Relaxed structures from a DFT study of the aqueous cleavage of the Si-O bond of Si(OH)3-OAs(OH)2 (a cluster model of arsenic-doped oxide) by HF with H3PO4; 3 further explicit waters, its parts already together

They can include metastable forms and fragments. Learned potentials proposed many of the starting structures.

The reactants' complex (1 As, 1 F, 15 H, 13 O, 1 P and 1 Si atoms, singlet), relaxed in B3LYP-D4 in a continuum of water:
32
pbc="F F F"
O 0.886 -3.05 -0.592
As 2.159 -1.729 -0.566
O 1.492 -0.7 -1.888
O 1.288 -0.952 0.813
Si 1.561 0.186 1.951
O 0.589 -0.086 3.226
O 3.12 0.195 2.457
O 1.266 1.682 1.354
F -1.814 -1.165 2.693
O -1.656 -2.48 -0.596
P -2.096 -0.983 -0.804
O -2.255 -0.269 0.524
O -3.583 -1.105 -1.369
O -1.193 -0.3 -1.804
O -1.398 2.326 0.798
O 1.844 1.934 -1.304
O -0.724 2.208 -1.64
H 1.131 -3.747 -1.225
H 0.499 -0.618 -1.851
H -0.301 -0.477 3.073
H 3.48 -0.606 2.866
H 1.571 1.866 0.431
H -1.034 2.376 -0.657
H -0.663 -2.669 -0.607
H -2.021 -0.816 1.745
H -3.647 -1.493 -2.259
H -0.499 2.19 1.173
H -1.791 1.419 0.791
H 2.551 2.425 -1.751
H 1.905 0.99 -1.6
H 0.287 2.232 -1.6
H -0.954 1.216 -1.782

The products' complex (1 As, 1 F, 15 H, 13 O, 1 P and 1 Si atoms, singlet), relaxed in B3LYP-D4 in a continuum of water:
32
pbc="F F F"
O 3.356 2.605 0.602
As 3.232 1.447 -0.774
O 1.481 1.881 -1.282
O 2.706 -0.027 0.104
Si 0.202 -1.625 -1.929
O 1.772 -1.826 -1.61
O -0.247 -0.054 -1.868
O -0.801 -2.528 -1.026
F -0.04 -2.151 -3.428
O 0.63 0.157 1.702
P -0.306 1.33 1.853
O -0.243 1.933 3.333
O 0.211 2.544 0.964
O -1.769 1.063 1.61
O -2.531 0.588 -0.719
O -0.349 -2.347 1.542
O -3.491 -1.795 -0.88
H 2.553 2.62 1.157
H 1.494 2.593 -1.945
H -2.607 -2.225 -0.948
H 0.434 0.66 -1.711
H 1.928 0.113 0.731
H -3.887 -2.144 -0.066
H 2.196 -1.195 -0.961
H 0.66 2.085 3.662
H 0.349 -2.948 1.843
H -3.012 -0.316 -0.73
H -2.242 0.789 0.275
H 0.022 -1.432 1.66
H 0.601 2.294 0.078
H -1.668 0.419 -1.21
H -0.635 -2.511 -0.029

The products' complex (1 As, 1 F, 15 H, 13 O, 1 P and 1 Si atoms, singlet), relaxed in B3LYP-D4 in a continuum of water:
32
pbc="F F F"
O 3.606 1.79 0.222
As 2.656 0.954 -1.065
O 1.205 2.051 -0.858
O 2.048 -0.456 -0.104
Si -0.444 -2.463 -1.735
O -0.776 -1.371 -2.912
O 1.112 -2.578 -1.327
O -1.434 -2.084 -0.515
F -0.815 -3.915 -2.324
O 0.602 0.098 2.088
P -0.163 1.363 2.318
O -0.165 1.847 3.825
O 0.432 2.563 1.51
O -1.69 1.247 2.066
O -0.955 1.324 -2.28
O -0.659 -2.3 1.953
O -2.498 0.45 -0.169
H 3.084 1.921 1.035
H 0.443 1.778 -1.441
H -2.209 -0.484 -0.291
H 1.516 -1.784 -0.865
H 1.524 -0.207 0.707
H -2.039 0.927 -0.9
H -0.402 -1.502 -3.797
H 0.715 1.972 4.219
H -0.171 -1.448 2.079
H -0.884 0.406 -2.629
H -1.245 1.876 -3.022
H -0.003 -2.998 2.101
H 0.743 2.348 0.551
H -2.003 0.912 1.119
H -1.128 -2.236 0.439

An intermediate (1 As, 1 F, 15 H, 13 O, 1 P and 1 Si atoms, singlet), relaxed in B3LYP-D4 in a continuum of water:
32
pbc="F F F"
O -0.861 2.263 2.276
As -0.115 0.74 3.027
O -1.61 -0.22 2.858
O 0.685 0.135 1.495
Si 2.02 0.875 0.769
O 1.783 -0.182 -0.642
O 1.806 2.227 -0.22
O 3.558 0.3 1.079
F 2.182 1.92 2.144
O -0.444 -0.828 -1.515
P -1.331 -1.53 -0.446
O -2.031 -2.755 -1.105
O -0.352 -2.122 0.642
O -2.364 -0.625 0.162
O -2.081 1.928 0.027
O -0.371 2.236 -1.822
O -0.538 -4.44 -2.368
H -0.271 3.03 2.374
H -1.922 -0.321 1.927
H 2.364 0.023 -1.39
H 1.883 3.073 0.246
H 3.837 -0.416 0.491
H -0.143 -4.042 -3.162
H 0.523 -0.532 -1.164
H -1.428 -3.408 -1.604
H 0.147 -1.369 1.087
H -1.591 2.123 0.901
H -2.245 0.921 0.038
H -0.383 1.356 -2.236
H 0.475 2.253 -1.302
H -1.402 2.095 -0.744
H 0.22 -4.709 -1.824

An intermediate (1 As, 1 F, 15 H, 13 O, 1 P and 1 Si atoms, singlet), relaxed in B3LYP-D4 in a continuum of water:
32
pbc="F F F"
O 3.1 0.839 0.156
As 1.77 0.767 -1.054
O 0.914 2.103 -0.199
O 0.788 -0.611 -0.215
Si 0.294 -2.292 -0.842
O 0.49 -1.667 -2.381
O 1.566 -2.999 -0.039
O -1.163 -2.043 -0.036
F -0.212 -3.802 -1.42
O 0.688 -0.4 2.306
P 0.035 0.802 2.94
O 0.296 0.839 4.515
O 0.754 2.131 2.44
O -1.462 0.903 2.78
O -1.608 1.901 -1.166
O -0.932 0.508 -3.325
O -2.386 0.15 0.575
H 3.881 0.378 -0.195
H -0.016 2.171 -0.548
H -1.897 -0.707 0.328
H 2.157 -2.388 0.424
H 0.736 -0.496 0.813
H -2.127 0.853 -0.114
H 0.379 -2.32 -3.088
H 1.23 0.739 4.77
H -0.329 1.012 -3.892
H -2.211 2.628 -1.383
H -1.404 1.423 -2.023
H -0.394 -0.247 -2.988
H 0.858 2.153 1.441
H -2.013 0.465 1.503
H -1.779 -2.791 -0.082

An intermediate (1 As, 1 F, 15 H, 13 O, 1 P and 1 Si atoms, singlet), relaxed in B3LYP-D4 in a continuum of water:
32
pbc="F F F"
O 3.188 0.794 0.086
As 1.823 0.774 -1.068
O 0.9 2.094 -0.24
O 0.84 -0.623 -0.258
Si 0.382 -2.297 -0.905
O 0.547 -1.639 -2.435
O 1.706 -2.906 -0.103
O -1.063 -2.113 -0.08
F -0.072 -3.823 -1.524
O 0.821 -0.439 2.317
P 0.221 0.787 2.92
O 0.566 0.832 4.461
O 0.83 2.114 2.34
O -1.328 0.857 2.821
O -1.569 1.976 -1.239
O -0.899 0.516 -3.383
O -2.343 0.166 0.659
H 2.903 0.877 1.015
H -0.027 2.156 -0.615
H -1.881 -0.662 0.371
H 1.8 -3.867 -0.176
H 0.83 -0.549 0.756
H -2.128 0.84 -0.032
H 0.451 -2.282 -3.153
H 0.196 1.579 4.964
H -0.303 1.006 -3.969
H -1.38 1.48 -2.084
H -2.1 2.749 -1.482
H -0.356 -0.229 -3.032
H 0.861 2.139 1.321
H -1.759 0.568 1.887
H -1.658 -2.875 -0.138
